{"compound": "NiCu3", "space_group": "I4/mmm", "system": "neutral Cu-on-Ni antisite, 32-atom cell", "method": "PBEsol", "density of states within about 0.4 eV of the Fermi energy [states/eV per atom]": 0.539}
{"compound": "intermetallic ZrAu2Ga", "space_group": "Fm-3m", "method": "r2SCAN+rVV10+SOC", "remark": "doubtful: it includes the strain energy of another functional's geometry", "ΔH_f [eV per atom]": -0.5}
{"compound": "FrRbK2BrCl3", "space_group": "Pm", "method": "PBEsol", "static ε_r": 6}
{"compound": "In2GaN3 (indium gallium nitride)", "space_group": "R3", "system": "neutral V_Ga center (site 1 of 2), supercell size: 24 atoms", "method": "HSE06", "calculated largest energy gap near the Fermi level [eV]": 0.615, "calculated energy of the lowest unoccupied state relative to the highest occupied state [eV]": 0.615, "total spin moment per cell [μB]": 3, "maximum local spin moment [μB]": 0.609}
{"compound": "Ba3SrLa4N4Se4", "space_group": "P1", "method": "r2SCAN", "crystal density [g/cm^3]": 4.988, "mean nearest-neighbour distance [angstrom]": 2.620, "lattice parameter a [angstrom]": 6.495, "cell length b [angstrom]": 6.786, "c-axis length [angstrom]": 10.78, "average distance from Ba to the nearest atom [angstrom]": 2.830}
{"compound": "U2PdS4 (uranium palladium sulfide)", "space_group": "Fdd2", "system": "neutral S_Pd center, 28-site supercell, all Δμ = 0 relative to the elemental phases", "method": "PBEsol", "formation energy E_f [eV]": 0.5}
{"compound": "monoclinic InVO4", "space_group": "C2/m", "method": "MS1", "remark": "doubtful: it includes the strain energy of another functional's geometry", "ΔH_f [eV per atom]": -2.1}
{"compound": "GdAu2Si2 (gadolinium gold silicide)", "space_group": "I4/mmm", "system": "(100) slab, 8.5-Å-thick slab", "method": "HSE06", "work function φ [eV]": 4.4}
{"compound": "BaSnO3 (barium tin oxide)", "space_group": "R-3", "system": "(11-20) slab, 11.4-Å-thick slab", "observed": "BaSnO3 (Pm-3m): ionisation energy 7.01 eV", "method": "r2SCAN", "E_vac − E_VBM [eV]": 5.8}
{"compound": "LaPtGe3 (lanthanum platinum germanide)", "space_group": "I4mm", "system": "(100) slab, 4.5-Å-thick slab", "method": "HISS", "remark": "doubtful: it includes the strain energy of another functional's geometry", "specific surface energy [J/m^2]": 0.9}
{"compound": "CsCNSe", "space_group": "Pnma", "method": "PBEsol", "remark": "doubtful", "hole eff. mass (directional harmonic avg.) [m_e]": 2.335}
{"compound": "Na6MgSn2", "space_group": "C2/m", "system": "(010) surface, 10.9 Å film", "method": "LDA", "calculated band gap E_g [eV]": 0.0}